| formula | case | theory | remark | energy shift of the top of the valence band on doping, with the cores of the host atoms lined up [eV] | spectral weight retained by the valence band edge [%] | Ge contribution to the valence band maximum [%] | doping-induced conduction band edge shift (aligned at the host cores) [eV] | band-unfolding weight of the CBM state [%] | Ge contribution to the conduction band minimum [%] |
|---|---|---|---|---|---|---|---|---|---|
| GaAs (space group F-43m) doped with Ge to 1.4×10²¹ cm⁻³ (6.25% substitution of As) | neutral dopants in a periodic supercell, undoped r2SCAN lattice parameters, without SOC | LAK on r²SCAN geometries | not checked against measurements | 0.227 | 92 | 9.9 | 0.148 | 96 | 2.2 |